Simulation summary

| Crystal | Symmetry | Functional | Result |
|---|---|---|---|
| Ca$_{2}$Sn$_{2}$GeP | #99 | GGA-PBEsol | theoretical band-gap energy 0.00 eV |
| BaNiZnAs2 | I-4m2 | GGA-PBEsol | (ρλ)_ab 12.59 10⁻¹⁶ Ω m²; ρλ along the c-axis 22.16 10⁻¹⁶ Ω m²; isotropic Poisson ratio (VRH) 0.319; isotropic aggregate V$_{P}$ 3.871 km/s; transverse sound velocity v$_{t}$ of the polycrystalline aggregate 1.994 km/s; Debye temperature from elastic constants 243.9 K |
| SnPbGe$_{7}$Si | #8 | HSE | density of states within about 0.4 eV of the Fermi energy 0.031 states/eV per atom; E$_{mix}$ (ref. Sn$_{2}$Ge$_{7}$Si and Pb$_{2}$Ge$_{7}$Si, both Cm) 1.287 meV per atom |
| Li$_{2}$NaZnF$_{6}$ | #225 | r2SCAN+SOC | E$_{form}$ -2.34 eV per atom |